Computed values

LuBi(BO3)2 [R-3], lead substituting for bismuth / HSE / E(+/−) - E_VBM 1.34 eV / E_CBM - E(+/−) 3.91 eV
dicalcium hexaborate (Ca2B6O11) [P21/c], carbon substituting for oxygen, 4e site (0.11, 0.64, 0.03) / r²SCAN with HSE06 band edges (remark: further charges may be stable) / E(2+/+) - E_VBM 2.37 eV / E_CBM - E(2+/+) 5.15 eV / E(+/0) - E_VBM 2.55 eV / donor ionization energy (+/0) 4.97 eV / acceptor ionization energy (0/−) 3.56 eV / E_CBM - E(0/−) 3.96 eV
bixbyite indium oxide, carbon–zirconium complex (C(O)–Zr(In)) / PBE0 (remark: C_O–Zr_In(+2) has rearranged away from the named sites) / E(2+/0) - E_VBM 2.87 eV
Mg6TiO8 [Fm-3m], fluorine substituting for oxygen, 24e site (0.23, 0, 0) / HSE / E(+/0) - E_VBM 4.37 eV / donor ionization energy (+/0) 1.10 eV
Ba2CaAl2P4 [C2/m], lanthanum substituting for barium / r²SCAN+rVV10 with HSE06 band edges / E(+/0) - E_VBM 1.00 eV / donor ionization energy (+/0) 0.02 eV
ordered In0.125Al0.875N [Cm], silicon substituting for aluminum, Wyck. 4b, frac. coords. 0.25 0.25 0.5 / r²SCAN with HSE06 band edges / E(+/0) - E_VBM 4.47 eV / donor ionization energy (+/0) 0.06 eV
Ag2SnSeS2 [Cmc21], hydrogen at an interstitial site / r²SCAN+rVV10 with HSE06 band edges (remark: further charges may be stable) / E(+/−) - E_VBM 1.00 eV / E_CBM - E(+/−) 0.04 eV
K3NbSe4 [Pnma], W on Nb's site / DD-RSH-CAM / E(+/0) - E_VBM 1.98 eV / donor ionization energy (+/0) 1.61 eV / acceptor ionization energy (0/−) 2.90 eV / E_CBM - E(0/−) 0.69 eV